Computed values

the elementary step NH₃* → NH₂* + H* over Mo(321) in the presence of 1.2 adsorbed PhEt molecules per nm² (1.67 nm² cell, PhEt: ethylbenzene) was studied in harmonic transition-state theory on RPBE//rev-vdW-DF2 (remark: any barrier to entering the layer is left out), where its log10 of the probability of reaction per impinging gas molecule at 300 °C, provided the layer does not block it equals -4.2.
Within harmonic transition-state theory on rev-vdW-DF2, the reaction Ru(C6H6)(chd)* → Ru(chd)* + C6H6* on Ru(10-15) precovered with 5.9 CO per nm² (1.69 nm² cell, chd: 1,3-cyclohexadiene) (remark: this method missed its lab check on clean surfaces' barriers; the barrier may be too high, as the path starts above the reactants' lowest state; any barrier to entering the layer is left out; may be too fast, as any rise to the separated fragments isn't counted) is found to have a log10 of the probability of reaction per impinging gas molecule at 300 °C, provided the layer does not block it of 0.0.